Computed values

r²SCAN + transition-state theory with r²SCAN vibrations predicts that vanadium disilicide (VSi₂) (space group P6₂22) (stoichiometric compound) (remark: this method missed its lab check on diffusion in compounds; leaves out a mechanism that could be faster; a lower path may exist; uses lower magnetic states in which it wasn't relaxed) has an E_a of V net-transport diffusivity (not tracer) at 300 °C, ∥ c of 6.87 eV, a log₁₀ of the c-axis V diffusivity for net mass transport (not the tracer diffusivity) in cm²/s at 100 °C of -91.0, a log₁₀ of the c-axis V diffusivity for net mass transport (not the tracer diffusivity) in cm²/s at 300 °C of -58.7, a log₁₀ of the c-axis V diffusivity for net mass transport (not the tracer diffusivity) in cm²/s at 400 °C of -49.7, a D_0,c(V), net-transport diffusivity, not tracer of 50 cm²/s and an activation volume ΔV* of the net-transport diffusion coefficient of V along c (not the tracer coefficient) of 1.28 atomic volumes. PBEsol + transition-state theory with r²SCAN vibrations gives Al3V (space group I4/mmm) (stoichiometric crystal, D022 structure) (remark: the same calculation in r2SCAN missed its lab check on diffusion in compounds; a lower path may exist) an Arrhenius activation energy of the basal-plane mass-transport diffusion coefficient of V (not the tracer coefficient) at 300 °C of 3.88 eV, a lg(D_⊥c/(cm²/s)) of V, net-transport non-tracer diffusivity, T = 100 °C of -52.5, a lg(D_⊥c/(cm²/s)) of V, net-transport non-tracer diffusivity, T = 300 °C of -34.3 and a lg(D_⊥c/(cm²/s)) of V, net-transport non-tracer diffusivity, T = 400 °C of -29.2.